Simulation summary

- spinel CuCo₂S₄: r2SCAN, from the optical spectrum plasma frequency of the Drude term 2.53 eV
- KIO₃ (P1, no. 1): G0W0 with spin-orbit coupling calculated band gap E_g 5.3 eV [measured: optical gap = 4.02 eV (single crystal, 298 K, optical absorption edge)]
- BiThO₃(IO₃) (Pbca, no. 61): r2SCAN, of the electrons alone, at long wavelengths n 2.243, optical birefringence 0.068
- TiO(OH)₂ (Amm2, no. 38): r2SCAN+rVV10 heat of formation -2.2 eV atom⁻¹
- Pb3Bi2Te6 (R-3m): r2SCAN+rVV10 magnetic moment per atom 0.0 μB/atom
- RuOsGe₃ (Pbcn, no. 60): r2SCAN+rVV10 frequency of the lowest-lying optic mode at the zone centre 60 1/cm, highest zone-centre vibrational frequency including the LO shift 349 1/cm, average frequency of the IR-active modes 86 1/cm
- Bi2ICl (C2/m): DFT-HSE06 calculated band gap E_g 1.2 eV
- CaNiN (P4₂/mmc, no. 131): DFT-PBEsol phonon-limited electrical resistivity at 77 K from the Ziman formula 0.36 micro-ohm cm, relative temperature coefficient of the electron-phonon resistivity, d(ln ρ)/dT, at 300 K 0.45 % per K, ρ(300 K) for 8 nm × 8 nm wire 5.8 micro-ohm cm
- NaN3 (R-3m): DFT-r2SCAN heat of formation -0.1 eV atom⁻¹ [measured: formation enthalpy = 21.25 kJ/mol (298 K)]
- AuCl (Cmme, no. 67): r2SCAN+rVV10 mass per unit volume 7.94 g/cm³, ΔE vs. competing phases 20 meV atom⁻¹, cohesive energy of the solid 2.86 eV atom⁻¹ [measured: AuCl (I41/amd): density = 7.6 g/cm³, cohesive energy = 129.2 kcal/mol (298 K)]
- Ru3Rh4P4 (P-6m2): DFT-r2SCAN heat of formation -0.5 eV atom⁻¹
- SrBrO₂(ClO₂) (Cm, no. 8): r2SCAN, of the electrons alone, at long wavelengths n 1.828, optical birefringence 0.440